compound, space group, system, theory, remark, result
alpha-quartz O2Si, -, "nearest-neighbor S_O–Sn_Si pair, total magnetic moment 0 μB for q = +2 and 1 μB for q = +1, metastable configuration at q = +2", HSE06, it has rearranged away from the named sites; one charge is never the lowest (negative U); from an extrapolated curve; such values missed their lab check, "ΔE_rel at q = +2, initial geometry q = +1 2.18 eV"
reactant complex of the gas-phase abstraction Sc(Me-amd)3 + H → Sc(CH3NC(CH2)NCH3)(Me-amd)2 + H2, -, "doublet; Me-amd: N,N'-dimethylacetamidinate", PBE0-D3(BJ)//ωB97X-D3(BJ), not checked against measurements, "enthalpy minus the summed enthalpies of the isolated reactants, all at 298 K -4.3 kJ mol⁻¹"
a-HfO2/1L-WSe2 heterostructure, -, W atom (bonded to 1 F at 2.22 Å and 5 Se at 2.49 to 2.53 Å; bonded to the added F; 3.1 Å into the monolayer WSe2 from the other interface) at a Se vacancy with added 2 F (charge 0; 1.3 Å into the monolayer WSe2 from the interface) in a stack, HSE06 on HSE06+D3(BJ) geometries, one small model of the interface, W IAO charge (ground state) 0.47 e
"decomposition of OH* to H* and O* on the (110) surface of Mo3Si, Si-terminated and precovered with 11.8 O per nm²", -, slab area 1.35 × 10⁻¹⁴ cm² per cell, RPBE//rev-vdW-DF2, "the surface itself rearranges; the layer has a lower arrangement that the search missed; the layer rearranges into a higher form than its reference, and a lower one may exist", "intrinsic activation energy of the surface step, from the adsorbed reactant 1.89 eV"
ferroelectric orthorhombic (Pca2_1) Hf0.5Zr0.5O2(001) sandwiched between short-circuited Si-terminated CoSi2(001) electrodes, -, "8 cation planes thick, ordered alloy, fluorite-type CoSi2 strained to fit the film, abrupt single-domain model, polarization counted from cubic fluorite, with 1/2 F added for each outermost cation at its top interface, polarized away from the top interface", LDA on r2SCAN+rVV10 geometries, not checked against measurements; the electrode is strained by up to 5.1%; an electrode reconstructed; includes any change in the interface's reconstruction, "energy change from the stoichiometric interface (relative to F2 at 0 K, uncorrected) -4.43 eV per F added"
interstitial O near the a-Al2O3/a-InGaZnO4 interface, -, "on the a-InGaZnO4 side, 4.4 Å from interface 1, bonds: 2 O at charge +2, 2 Ga and 1 Zn at charge -2", HSE06, one site in one model; a metastable level; includes a wider rearrangement of the stack; the defect moves or rebonds away from this site; not converged with the cell's size; this method missed its lab check; includes rebonding, vertical CTL (-1 → -2) referenced to the VBM of a-InGaZnO4 2.99 eV; lattice relaxation energy following the vertical -1 → -2 transition 1.47 eV; vertical CTL (-2 → -1) referenced to the VBM of a-InGaZnO4 0.37 eV; lattice relaxation energy following the vertical -2 → -1 transition 1.14 eV; configuration coordinate displacement ΔQ for the -1/-2 transition 3.6 amu^½ Å
one Al atom adsorbed on the Cu(110) slab with an applied equibiaxial tensile strain of 1.5%, -, -, transition-state theory on r2SCAN+rVV10, "not checked against measurements; the prefactor is assumed, and may be tenfold off", "site-exchange rate per path with a top-layer atom, 25 °C 5.9e+08 s⁻¹; site-exchange rate per path with a top-layer atom, 100 °C 3.4e+09 s⁻¹; site-exchange rate per path with a top-layer atom, 250 °C 2.4e+10 s⁻¹; site-exchange rate per path with a top-layer atom, 400 °C 7.3e+10 s⁻¹"
O-vacancy defect in an a-In-Zn-O film composition of In:Zn = 2:1 (atomic), -, "EF = E_CBM, μ = ½E(O2)", HISS, a learned potential made the glass; not checked against measurements, standard deviation of the site-dependent formation energy for the charge state q = +2 0.48 eV
O_i in the interfacial region of HfO2 on Si(001), -, "0.5 Å into the amorphous HfO2 from interface 1, the upper (001) face of Si against HfO2, bonded to 1 Hf + 2 Si at charge 0, bonded to 1 Hf + 1 Si at charge -2", TASK, one site in one model; shallow levels aren't counted; the defect moves or rebonds away from this site, equilibrium charge state for any Fermi level position in the Si gap 0.00 e
surface reaction cyclo[CH2CH2CH2CH2CH2](ads) → cyclo[CH2CH2CH2CH2CH](ads) + H(ads) on Pt(111), -, -, optB88-vdW//rev-vdW-DF2, not checked against measurements, reaction energy with each species adsorbed separately -0.07 eV
beta-N4Si3, -, "nearest-neighbor C_Si–C_Si pair, total magnetic moment 1 μB for q = +1 and 0 μB for q = 0, metastable configuration at q = 0", HISS, the pair isn't bound at some charges, configuration coordinate displacement ΔQ for the +1/0 transition 0.97 amu^½ Å; peak atomic displacement for the +1/0 charge-state pair 0.13 Å
"H3PO4-aided water scission of the Si-O bond in SiH3-OH, in the aqueous phase", -, "3 additional explicit water molecules, 1 M etchant, associative mechanism", ωB97M-V/SMD//B3LYP-D4, this method missed its lab check, free energy of the pre-reaction complex with respect to the isolated reactants at 25 °C 17.9 kJ mol⁻¹; Gibbs energy of the addition intermediate at 25 °C measured from the isolated reactants 57.1 kJ mol⁻¹; ΔG of the product complex vs. separated reactants (25 °C) 20.0 kJ mol⁻¹
"CoCp2 adsorbed on Si(110), with one H on each top Si atom", -, "adsorbed without dissociation, 0.80/nm²", rev-vdW-DF2//r2SCAN+rVV10, not checked against measurements, E_ads (negative for stable adsorption) -0.40 eV
HfF3(a) → HfF2(a) + F(a) on HfN(100)-Hf/N, -, -, r2SCAN+rVV10//rev-vdW-DF2, this method puts whole depositions too far uphill, reaction energy with each species adsorbed separately 0.23 eV
Si–O bond cleavage in Si(OH)3-OAs(OH)2 (a cluster model of As-doped oxide) by H2PO4⁻ in aqueous solution, -, "3 additional explicit water molecules, 1 M etchant, associative mechanism", PBE0-D3(BJ)/SMD//B3LYP-D4, this method missed its lab check, "ΔG‡ at 25 °C (maximum rise in G from the reactants or any prior minimum) 55.1 kJ mol⁻¹; log10 k (Eyring, per bond, k in s⁻¹, 25 °C, 1 M etchant) 3.1"
H3PO4-promoted aqueous hydrolysis of the Si–H bond in a Si(SiH3)2F-H cluster representing silicon, -, "3 additional explicit water molecules, 1 M etchant, associative mechanism", PBE0-D3(BJ)/SMD//B3LYP-D4, this method missed its lab check, "free energy of the pre-reaction complex with respect to the isolated reactants at 25 °C 12.3 kJ mol⁻¹; ΔG of TS1 for Si-O bond formation at 25 °C with respect to the separate reactants 82.2 kJ mol⁻¹; free-energy difference at 25 °C (first intermediate, an adduct, minus separated reactants) 60.5 kJ mol⁻¹; relative Gibbs energy of the adduct INT2 (25 °C, separated reactants as zero) 60.2 kJ mol⁻¹; Gibbs energy of the third transition state relative to the separated reactants, Si-H breaks and H transfer, 25 °C 73.5 kJ mol⁻¹; ΔG of the product complex vs. separated reactants (25 °C) -41.9 kJ mol⁻¹"
the gas-phase dissociative electron attachment e⁻ + MgCp(NHMe) → Mg(NHMe) + Cp⁻, -, -, CCSD(T)//ωB97X-D3(BJ), not checked against measurements, thermodynamic threshold energy at 0 K 1.83 eV
reaction Ni(iPr-amd)2* → Ni(CH3CH(CH3)NC(CH3)NC(CH3)CH3)(iPr-amd)* + H* on Al-terminated Ni2Al3(10-11), -, "iPr-amd: N,N'-diisopropylacetamidinate", optB88-vdW//rev-vdW-DF2, this method puts whole depositions too far uphill, reaction energy with each species adsorbed separately -0.14 eV
chd adsorbed on Ru(0001) precovered with 1.3 hfac per nm², -, "1.59 nm² cell, chd: 1,3-cyclohexadiene, hfac: hexafluoroacetylacetonate", r2SCAN+rVV10//rev-vdW-DF2, the same calculation in rev-vdW-DF2 missed its lab check on clean surfaces, adsorption energy (negative values indicate binding) -3.12 eV
monoclinic HfO2, P21/c, "nearest-neighbor Mg_Hf–Ti_Hf pair, total magnetic moment 0 μB for q = 0 and 1 μB for q = -1, metastable configuration at q = -1", HSE06, one charge is never the lowest (negative U); such energies were too low in their lab check, "vertical transition energy for radiative electron capture, initial charge state 0 0.88 eV; vertical optical transition energy for electron ionization at q = -1 3.11 eV"
tetragonal AlInP2, P-4m2, K_In center, HSE06, -, PL band width W(300 K) for hole capture by the -2 state 0.32 eV
w-AlN, -, "nearest-neighbor O_N–Ti_Al pair, charge 0, spin 1, about Cs symmetry, nucleus: Al with 4 N at 1.84 to 1.91 Å, 3.15 Å from the atom with the most spin, mean of 2 alike", DD-PBE0 on HSE06 geometries, the isotropic part lacks core polarization, isotropic hyperfine parameter a for ²⁷Al 6.72 MHz; ²⁷Al anisotropic hyperfine constant b (A∥ = a + 2b) 0.67 MHz
isolated Sn atom adsorbed on the bare (10-10) facet of wurtzite ZnO, -, -, r2SCAN+rVV10, "the adatom is metastable, as it's lower once it enters or rearranges the surface", shortest distance to an O atom at the most stable adsorption site 2.13 Å; height above the topmost atom of the clean surface at the most stable adsorption site 1.66 Å; Bader charge q in the most favorable site 0.84 e; magnitude of the Hirshfeld atomic spin population N↑ − N↓ of the adatom at the minimum-energy site 0.00 Bohr magnetons
Al(N(CH3)3) adsorbed on Al-terminated NiAl(100), -, -, rev-vdW-DF2, -, Δφ on adsorption at 1.0 nm² per adsorbate -1.57 eV; upper end of the adsorbate's harmonic vibrational spectrum 3037 cm^-1